Calculations on Mn3B4 [Immm] with r²SCAN yield a net magnetic moment μ of 1.00 μB per atom.
Calculations on MnFe₂Al₃ [P4/mmm, no. 123] with LDA yield a net magnetic moment μ of 0.46 μB per atom.
With B1WC, we obtain for CsKBaMnBr6 [P3m1] a net magnetic moment μ of 0.50 μB per atom.
Calculations on Sr₃NiO₄ [R3̄c, no. 167] with PBEsol yield a net magnetic moment μ of 0.25 μB per atom.